{"compound": "FeSbSe", "space_group": "#14", "method": "DFT-r2SCAN", "mh* along b [m0]": 1.5, "hole effective mass at 7 degrees from the direction perpendicular to the ab plane [m0]": 1.6, "m* of holes at 7° from the a-axis [m0]": 2.4}
{"compound": "HfPtRh", "space_group": "#194", "method": "DFT-r2SCAN", "unscreened free-carrier plasma energy ħω_p [eV]": 3.85, "lowest unscreened intraband plasma energy over electric-field directions [eV]": 3.70, "ħω of the lowest plasmon [eV]": 22.17, "total solar absorptance of an opaque surface [%]": 46, "daylight transmittance of a 10 nm film [%]": 18, "width of the hyperbolic region [eV]": 0.00}
{"compound": "AuCsI4O12", "space_group": "#2", "method": "DFT-r2SCAN", "mean Cs Bader volume [Å^3]": 34.4, "mean Au Bader volume [Å^3]": 19.6, "mean I Bader volume [Å^3]": 16.7, "mean O Bader volume [Å^3]": 15.9}
{"compound": "Sn2VF6", "space_group": "P-3m1", "method": "r2SCAN+U", "F 2p orbital occupancy per atom": 5.6, "band center ε_2p − E_VBM of occupied F states [eV]": -6.00}